With DFT-r2SCAN, we obtain for HfMn₄Zn (F4̄3m) an electronic density of states near the Fermi level (within about 0.2 eV) of 1.061 states/eV per atom.

With DFT-r2SCAN, we obtain for Sc₅Ni (C2/m) an electronic density of states near the Fermi level (within about 0.2 eV) of 1.282 states/eV per atom.

Calculations on Co₄PtAl₅ (P4/mmm) (+1.6% biaxial strain in the (001) plane, other dimensions held) with optB88-vdW yield an electronic density of states near the Fermi level (within about 0.2 eV) of 0.432 states/eV per atom.

Calculations on HfFePtSi₂ (I4̄m2) (on the lattice of HfFeNiSi2) with DFT-r2SCAN yield an electronic density of states near the Fermi level (within about 0.2 eV) of 0.356 states/eV per atom.

Calculations on AgTeS₂ (Pmn2₁) (+2% biaxial strain in the (010) plane) with r2SCAN+SOC (remark: doubtful: the average over energy may be far from the value at the Fermi level itself, and can even change the other way) yield an electronic density of states near the Fermi level (within about 0.2 eV) of 0.182 states/eV per atom.

Calculations on Pd₃ZrSSe₄ (P3m1) with MVS yield an electronic density of states near the Fermi level (within about 0.2 eV) of 0.620 states/eV per atom.

Calculations on Ta₄Mo₂C₃ (P3m1) (on the lattice of Ta4Cr2C3) with HISS+SOC yield an electronic density of states near the Fermi level (within about 0.2 eV) of 0.215 states/eV per atom.

With DFT-HSE06, we obtain for Sc₂ZnAl (P4/mmm) an electronic density of states near the Fermi level (within about 0.2 eV) of 0.391 states/eV per atom, an average vF of 4.517 10⁵ m/s, a GH of 53.15 GPa, a polycrystalline Young's modulus (Hill) of 130.7 GPa, a ν_VRH of 0.230 and a vL (polycrystal) of 6.169 km/s.